* bare alpha-Al₂O₃ (0001), surface Al atom (bonded to 3 O, and to C of the adsorbate; 0.4 Å above the adsorbate-free surface's top heavy atom) beside intact adsorbed hexafluorobutadiene, adsorbed at a surface density of 0.73 × 10¹⁴ per cm²: r2SCAN ΔSCF on r2SCAN+rVV10 geometries (remark: its lab check passed, but had no case like this) binding energy offset of the aluminum 2p3/2 photoemission peak from the substrate's own peak -1.06 eV, Al 2p3/2 initial-state shift vs. the substrate line -1.24 eV, final-state relaxation term in BE(Al 2p3/2) − BE(substrate Al 2p3/2) 0.18 eV
* clean (110) surface of RuAl, surface Al atom (bonded to 6 Ru and 4 Al, and to Ru of the adsorbate; 0.3 Å below the adsorbate-free surface's top heavy atom) beside intact adsorbed (benzene)(1,3-cyclohexadiene)ruthenium, adsorbed at a surface density of 1.00 × 10¹⁴ per cm²: RPBE ΔSCF on r2SCAN+rVV10 geometries (remark: its lab check passed, but had no case like this; partly dissociated, with a bond stretched by over 18%; at best metastable, as a reacted form is lower) binding energy offset of the aluminum 2p3/2 photoemission peak from the substrate's own peak -0.14 eV